With PBEsol on HSE06 geometries, we obtain for a pair made of an yttrium-for-hafnium substitution and a titanium-for-hafnium substitution in monoclinic HfO2 in #14 (charge 0, spin 1/2, about C1 symmetry, nucleus: O with 3 Hf at 2.04 to 2.15 Å, 2.69 Å from the atom with the most spin) (remark: a lower, rearranged state exists) a ¹⁷O A_iso of -3.30 MHz, a ¹⁷O anisotropic HFCC A_aniso (A∥ = A_iso + 2A_aniso) of -8.30 MHz, an e²qQ/h for ¹⁷O of -0.47 MHz and a net unpaired spin inside the atomic Voronoi polyhedron of 0.052 electrons.